DD-PBE0 on HSE06 geometries predicts that technetium at the hafnium position in monoclinic HfO2 [P2_1/c, No. 14] (charge 0, spin 3/2, about C1 symmetry, nucleus: Tc with 6 O at 1.93 to 2.16 Å, part of the defect and with the most spin) has a spin density integrated over the atom's Voronoi cell of 2.437 electrons.
DD-PBE0 on HSE06 geometries predicts that S$_{C}$ in 4H-silicon carbide [P6$_{3}$mc] (4H polytype, charge +1, spin 1/2, on the hexagonal site of C, about Cs symmetry, nucleus: Si with 3 C at 1.84 Å and 1 S at 2.31 Å, with the most spin) has a spin density integrated over the atom's Voronoi cell of 0.221 electrons.